At the DFT-PBEsol level, Ca3GeN (No. 221) shows an E_f of -0.8 eV/atom. At the DFT-PBEsol level, 6H-SiC shows an E_f of -0.3 eV/atom. When it is measured, the formation enthalpy is -65.2 kJ/mol (6H, 298 K). At the DFT-r2SCAN level, CdIn2F4 (No. 139) shows an E_f of -2.0 eV/atom. At the DFT-PBE level, Pb2HfTiO6 (P4mm) (remark: doubtful: it includes the strain energy of another functional's geometry) shows an E_f of -2.4 eV/atom.